compound & symmetry & case & theory & remark & result \\
\hline
cubic scandium trialuminide (Al$_{3}$Sc) & Pm$\bar{3}$m & random substitution of aluminum by chlorine, 12.0 per 100 lattice sites, or 16% of the Al sites & GGA-PBEsol & many defects may have changed form on relaxing & root-mean-square displacement of the atoms from their lattice sites 0.33 Å; largest principal strain against the perfect crystal at equal volume (in any cell, uncertain by up to 2 points) 1.1 % \\
Ti-doped polar orthorhombic HfO$_{2}$ (Pca2₁) with Ti on 12.5% of cation sites & - & (111) film at -2% biaxial strain, one quasi-random Hf28Ti4O64 cell, uniform polarization reversal with the polar and spacer layers swapping roles & GGA-PBEsol & not checked against measurements & switching barrier 53.0 meV per formula unit; energy of the reversed state relative to the start, with the dopants left in place -0.9 meV per formula unit; spontaneous polarization (half the charge switched along c) 60.7 μC/cm² \\
the gas-phase abstraction Al(N(CH3)2)3 + Cl → Al(CH3NCH2)(N(CH3)2)2 + HCl & - & - & r2SCAN-D4//ωB97X-D3(BJ) & - & reaction enthalpy at 298 K -67.5 kJ/mol \\
Ga3AlP4 & P-43m & interstitial Ag, an ordered alloy & r2SCAN meta-GGA & - & Bader charge of the Ag atom (defect charge +1) 0.11 e; Bader charge of the Ag atom (defect charge -1) 0.08 e \\